| Crystal | Symmetry | Method | Remark | Mixing energy relative to Ba3SiO5 and Ba3SiS5 in the P-43m structure [meV/atom] |
|---|---|---|---|---|
| Ba3SiS2O3 | R3m | PBEsol | doubtful: the cell and its end members may not have kept one structure | 4.234 |